Task: estimate the DFT-r2SCAN result for CrPd3Au2 in Cmmm.
Answer: EFG Vzz (Cr) 1.53 ×10²¹ V/m², EFG asymmetry parameter η at the Cr site 0.12, magnitude of CQ(Cr) 5.54 MHz and highest NQR transition frequency for Cr 2.78 MHz

Q: What does r2SCAN+rVV10 give for BaAgAuSe2 in Cmme?
A: The nearest-neighbour bond length d(Au–Se) is 2.45 Å, the nearest-neighbour bond length d(Ag–Se) is 2.82 Å and the nearest-neighbour bond length d(Ba–Se) is 3.31 Å.

Task: estimate the DFT-r2SCAN result for Li2TlInF6 in R-3.
Answer: electron density-of-states effective mass 0.86 m_0, effective density of states in the conduction band at 300 K 2e+19 cm^-3, E_CB2 − E_CB1 2.43 eV, hole effective mass 4.7 m_0, hole density-of-states effective mass 14 m_0 and valence-band effective DOS at 300 K 1.3e+21 cm^-3

Q: What does r2SCAN+U give for MnHf4(PO4)6 in R-3?
A: The width of the fully spin-polarized energy window below the VBM is 0.00 eV and the E_CBM(opposite spin) − E_CBM is 0.66 eV.

Q: What does DFT-r2SCAN give for BaPd2GeAs in I4/mmm?
A: The width of the hyperbolic region is 0.00 eV and the average interband dielectric loss factor ε″ over the 800–2500 nm band is 26.

Task: estimate the DFT-r2SCAN result for TmNiAl in P-62m.
Answer: unscreened Drude plasma energy 4.27 eV, smallest principal Drude plasma energy ħω_p 3.49 eV, energy of the lowest-lying plasmon 15.52 eV, percentage of solar radiation absorbed by an opaque slab 40 %, luminous transmittance T_lum for a 10 nm thin film 22 % and width of the hyperbolic region 0.00 eV

Task: estimate the DFT-r2SCAN result for Ti4GeSi in P4/mcc.
Answer: interband ε2 at 0.5 eV 46, interband ε2 at 0.75 eV 40, interband ε2 at 1 eV 32, interband ε2 at 1.25 eV 27, interband ε2 at 1.5 eV 23 and interband ε2 at 2 eV 21

Q: What does DFT-r2SCAN give for CoPaON in P4/mmm?
A: The average Bader volume of Co is 11.7 Å^3, the average Bader volume of Pa is 16.6 Å^3, the average Bader volume of O is 11.1 Å^3 and the average Bader volume of N is 11.6 Å^3.

Q: What does DFT-r2SCAN give for LaNiGeSi2 in I4mm?
A: The real part of the relative permittivity at 633 nm is 2.2 and the imaginary part of the dielectric constant at a wavelength of 633 nm is 26.

Task: estimate the DFT-r2SCAN result for SrLaMg2Ru in P4/mmm (remark: metallic, and in good metals electrons carry most of the heat).
Answer: ratio of bulk modulus to shear modulus 2.00, longitudinal sound velocity 4.05 km/s, shear sound velocity 2.22 km/s, average elastic wave velocity vm 2.48 km/s, Debye temperature TD 239 K and lower limit of lattice thermal conductivity 0.50 W/m·K

Task: estimate the r2SCAN+U result for Bi2FeGaO6 in P21/c.
Answer: 4s orbital population per Ga atom (occupied states) 0.5, DOS-weighted average of E − E_VBM over occupied Ga 4s states -6.51 eV, 4p orbital population per Ga atom (occupied states) 0.7, DOS-weighted average of E − E_VBM over occupied Ga 4p states -4.68 eV, 2p orbital population per O atom (occupied states) 5.0 and DOS-weighted average of E − E_VBM over occupied O 2p states -2.92 eV

Q: What does DFT-r2SCAN give for Sr3Mg2Au4 in C2/m?
A: The elastic stiffness C44 is 21.3 GPa, the elastic stiffness C55 is 19.9 GPa, the elastic stiffness C66 is 28.6 GPa, the elastic stiffness C15 is 1.5 GPa, the elastic stiffness C25 is -3.8 GPa and the elastic stiffness C35 is -3.4 GPa.

Q: What does DFT-r2SCAN give for NiIr in C2/m?
A: The interband ε2 at 0.5 eV is 138, the interband ε2 at 0.75 eV is 115, the interband ε2 at 1 eV is 96, the interband ε2 at 1.25 eV is 75, the interband ε2 at 1.5 eV is 61 and the interband ε2 at 2 eV is 33.

Task: estimate the DFT-r2SCAN result for Cs2Ca3(SO4)4 in P21/c.
Answer: mean Bader charge on cesium atoms 0.92 e, mean Bader charge on calcium atoms 1.69 e, mean Bader charge on sulfur atoms 4.10 e and mean Bader charge on oxygen atoms -1.46 e

Task: estimate the DFT-r2SCAN result for YScNiRh in F-43m.
Answer: spectral position of the reflectivity minimum 480 nm and dip reflectance 35 %

Task: estimate the DFT-r2SCAN result for BiScMoO6 in P-31c.
Answer: magnitude of CQ(Sc) 7.76 MHz, highest NQR transition frequency for Sc 1.66 MHz, EFG Vzz (Mo) 2.17 ×10²¹ V/m², EFG asymmetry parameter η at the Mo site 0.00, magnitude of CQ(Mo) 1.15 MHz and highest NQR transition frequency for Mo 0.346 MHz